We ran r²SCAN on CdInGaTe4 (I-4) and found that its hole effective mass (harmonic mean over directions) is 0.275 mₑ, its VRH shear modulus G is 16.23 GPa, its Hill-averaged Young's modulus is 40.84 GPa, its stiffness matrix element C11 is 41.62 GPa and its stiffness matrix element C12 is 21.75 GPa.

When CdZn3S3Se (P3m1) is calculated with optB88-vdW+U, the hole effective mass (harmonic mean over directions) is 0.394 mₑ.

We ran GGA-PBEsol on KRbNa2S2 (P4mm) and found that its hole effective mass (harmonic mean over directions) is 1.365 mₑ, its VRH shear modulus G is 12.93 GPa, its Hill-averaged Young's modulus is 33.06 GPa, its stiffness matrix element C11 is 46.96 GPa and its stiffness matrix element C12 is 7.27 GPa.

When AgNa2YCl6 (R3) is calculated with DFT-LDA (remark: doubtful), the hole effective mass (harmonic mean over directions) is 2.465 mₑ.

We ran rVV10 on Te2O2I7Br (P1) (remark: doubtful) and found that its hole effective mass (harmonic mean over directions) is 0.763 mₑ.

We ran GAM on ordered In0.8Al0.2P (I-4m2) and found that its hole effective mass (harmonic mean over directions) is 0.242 mₑ.

We ran r²SCAN+rVV10 on Pb4Te2BrCl3 (Cm) and found that its hole effective mass (harmonic mean over directions) is 0.894 mₑ, its maximum zone-centre phonon frequency ω_max of the modelled cell is 169.2 cm^-1 and its excess enthalpy over a mechanical mixture of R-3m Pb2TeBr2 and R-3m Pb2TeCl2 is 1.388 meV per atom.

We ran r²SCAN+D3(BJ) on AgZrPO5 (C2/c) (remark: doubtful) and found that its hole effective mass (harmonic mean over directions) is 6.561 mₑ.

We ran r²SCAN on La3BiS3 (C2/m) and found that its hole effective mass (harmonic mean over directions) is 0.418 mₑ.

We ran r²SCAN on Sc2C3N6 (C2/m) and found that its hole effective mass (harmonic mean over directions) is 1.208 mₑ.

When CdZnSi2P4 (I-4) is calculated with GGA-PBEsol, the hole effective mass (harmonic mean over directions) is 0.334 mₑ, the VRH shear modulus G is 46.96 GPa, the Hill-averaged Young's modulus is 119.4 GPa, the stiffness matrix element C11 is 131.8 GPa and the stiffness matrix element C12 is 62.59 GPa.

When Fr2AsIBr4 (I4mm) is calculated with r²SCAN+SOC, the hole effective mass (harmonic mean over directions) is 1.755 mₑ.

We ran r²SCAN on InGaS2 (P3m1) and found that its hole effective mass (harmonic mean over directions) is 0.407 mₑ.

We ran GGA-PBEsol on GePtS3Se (C2/m) and found that its hole effective mass (harmonic mean over directions) is 0.513 mₑ, its VRH shear modulus G is 34.56 GPa, its Hill-averaged Young's modulus is 85.54 GPa, its νH is 0.237 and its longitudinal wave velocity of the polycrystalline aggregate is 4.079 km s⁻¹.

When NaLiCs2S2 (C2/m) is calculated with r²SCAN (remark: doubtful), the hole effective mass (harmonic mean over directions) is 1.294 mₑ.

We ran r²SCAN on Rb2Zn2OSe2 (C2/m) and found that its hole effective mass (harmonic mean over directions) is 0.672 mₑ and its maximum zone-centre phonon frequency ω_max of the modelled cell is 651.5 cm^-1.

We ran r²SCAN on CdBe4S4Se (R3m) and found that its hole effective mass (harmonic mean over directions) is 0.522 mₑ.

When Sc2InAlN4 (Cmmm) is calculated with GGA-PBEsol, the hole effective mass (harmonic mean over directions) is 0.301 mₑ, the VRH shear modulus G is 144.7 GPa, the Hill-averaged Young's modulus is 352.9 GPa, the νH is 0.219 and the longitudinal wave velocity of the polycrystalline aggregate is 8.536 km s⁻¹.

We ran TASK on BaPdO3 (P63/mmc) (remark: doubtful) and found that its hole effective mass (harmonic mean over directions) is 3.370 mₑ.

We ran r²SCAN on K2Na2ThS4 (C2/m) (remark: doubtful) and found that its hole effective mass (harmonic mean over directions) is 3.505 mₑ.

When Ga2AlIn2N5 (R3m) is calculated with r²SCAN, the hole effective mass (harmonic mean over directions) is 0.404 mₑ.

We ran TM on ordered Mg0.25Zn0.75F2 (Immm) (remark: doubtful) and found that its hole effective mass (harmonic mean over directions) is 2.424 mₑ.

We ran MGGAC on NaHSe (Ama2) (remark: doubtful) and found that its hole effective mass (harmonic mean over directions) is 1.587 mₑ.

When MgZn2Hg3S5Se (Cm) is calculated with DFT-LDA, the hole effective mass (harmonic mean over directions) is 0.130 mₑ.